Computed values

non-crystalline GeO2, one H2O molecule, at one cell's bottleneck, centred 2.72 Å from the nearest atom of the undisturbed glass, closest contact H to O 1.99 Å by transition-state theory on r2SCAN+rVV10 (remark: not checked against measurements; a learned potential made the glass; may hold only below about 10^-1 Pa; what the saddle joins is unconfirmed; one of the path's saddles is unconfirmed, so the barrier may be too low; a lower path may be missing; uncertain by an order of magnitude or more; a real film may be far more permeable) → decadic logarithm of the gas permeability coefficient in mol·m⁻¹·s⁻¹·Pa⁻¹ for that cell at infinite dilution and 25 °C -10.7
non-crystalline ZrSiO4, one H2O molecule by transition-state theory on rev-vdW-DF2 on r2SCAN+rVV10 geometries (remark: not checked against measurements; a learned potential made the glass; may hold only below about 10^-7 Pa; for the intact gas, which may also react with the glass; uncertain by an order of magnitude or more; a real film may be far more permeable; in some cells one of the path's saddles is unconfirmed, so the barrier may be too low, or a lower path may be missing) → log10 permeability in mol/(m s Pa) at 25 °C (dilute-gas limit, median of 5 cells) -27.3